Q: What does Stillinger-Weber (force field) give for 4H-ZnS (+1.5% biaxial strain parallel to (0001), zero out-of-plane strain)?
A: The strain energy is 4.312 meV atom⁻¹ and the mean in-plane stress (negative in compression) is 2.249 GPa.

Q: What does GGA-PBEsol give for Li4AlTaO6 (Amm2) (+3% biaxial strain parallel to (100), zero out-of-plane strain) (remark: doubtful)?
A: The strain energy is 7.831 meV atom⁻¹.

Task: estimate the revPBE+D3 result for rutile GeO2 ((001) biaxial strain, ε = +1%).
Answer: strain energy 1.620 meV atom⁻¹ and mean in-plane stress (negative in compression) 2.486 GPa

Q: What does r²SCAN give for ordered Sn0.125Si0.375Ge0.5 (Cm) ((100) biaxial strain, ε = -0.75%)?
A: The strain energy is 1.571 meV atom⁻¹ and the mean in-plane stress (negative in compression) is -1.460 GPa.

Q: What does SevenNet-l3i5 (machine-learned potential) give for FePtNi6 (P4/mmm) (+1% biaxial strain in the (110) plane, other dimensions held)?
A: The strain energy is 3.501 meV atom⁻¹ and the mean in-plane stress (negative in compression) is 4.786 GPa.

Task: estimate the GFN1-xTB (tight binding) result for In4AlP5 (R3m) (+2% uniaxial strain along [0001], other dimensions held).
Answer: strain energy 3.649 meV atom⁻¹ and uniaxial normal stress (compression negative) 2.277 GPa

Q: What does AM05 give for Ga2CS (R3m) (+1% uniaxial strain along [0001])?
A: The strain energy is 0.610 meV atom⁻¹ and the uniaxial normal stress (compression negative) is 1.135 GPa.

Q: What does PET-OMat-S (machine-learned potential) give for Rb4NCl (C2/m) ((001) biaxial strain, ε = -3.6%) (remark: doubtful: it relaxed to a cell whose proportions differ from the given one's by over 8%)?
A: The strain energy is 2.365 meV atom⁻¹ and the mean in-plane stress (negative in compression) is -0.254 GPa.